[r²SCAN] Zn₃AsCl₂I (Pm, monoclinic), at the lattice parameters of Zn₃PCl₂I: ⟨dNN⟩ = 2.385 Å, average As-site bond length (4 nearest neighbors) = 2.341 Å
[HSE06] BaTiS₃ (Cmmm, orthorhombic), at the lattice parameters of BaHfS₃: ⟨dNN⟩ = 2.588 Å, average Ti-site bond length (6 nearest neighbors) = 2.483 Å
[r2SCAN+rVV10] 2H-WTe2 (P63/mmc), +1.6% uniaxial strain along [0001], other dimensions held: ⟨dNN⟩ = 2.724 Å, smallest first-neighbour distance of tellurium = 2.724 Å, longest Te bond length in the first coordination shell = 2.724 Å
[r²SCAN] InAl₂P₂As (I4̄m2, tetragonal), under biaxial strain of -4.5% in the (110) plane, other dimensions fixed: ⟨dNN⟩ = 2.352 Å, smallest first-neighbour distance of arsenic = 2.382 Å, longest As bond length in the first coordination shell = 2.382 Å